Task: estimate the DFT-PBEsol result for the (100) surface of Ni3Al (Pmmn) (4.0 Å film).
Answer: workfunction 5.0 eV

Task: estimate the N12 result for NiIr8(100) (I4/mmm) (8.1 Å film).
Answer: workfunction 4.6 eV

Task: estimate the DFT-PBEsol result for AuRu2Y3(110) (P4/mmm) (4.8 Å film).
Answer: workfunction 2.9 eV

Q: What does DFT-PBEsol give for GaAu3Mg4(110) (P4/mmm) (9.3 Å film)?
A: The workfunction is 4.0 eV.

Q: What does DFT-PBEsol give for NiCrP(010) (Pnma) (3.5 Å film) (remark: not the ground state)?
A: The workfunction is 4.7 eV.

Task: estimate the N12 result for Ni2CoMn(100) (I4/mmm) (5.2 Å film).
Answer: workfunction 4.3 eV

Task: estimate the hybrid DFT (HSE06) result for Co7Mn3(101) (P4/mmm) (9.6 Å film) (remark: not the ground state; doubtful).
Answer: workfunction 4.1 eV

Task: estimate the DFT-PBEsol result for the (100) surface of Rh2PdSi2 (P4/mbm) (13.8 Å film).
Answer: workfunction 4.9 eV

Task: estimate the DFT (r2SCAN) result for a slab model of the (0001) surface of Ru3Nb (about 9 Å thick, with Cu for the outermost Ru).
Answer: workfunction 4.5 eV

Q: What does DFT-PBEsol give for RhMnTe(110) (F-43m) (4.3 Å film)?
A: The workfunction is 4.4 eV.

Q: What does HISS give for a slab model of the (110) surface of Cr2W6V3 (about 8 Å thick (on the ordered crystal's own axes), with Mo for the outermost Cr)?
A: The workfunction is 4.7 eV.

Q: What does TM give for ordered Sr0.375Ca0.625(11-20) (R-3m) (10.0 Å film)?
A: The workfunction is 2.7 eV.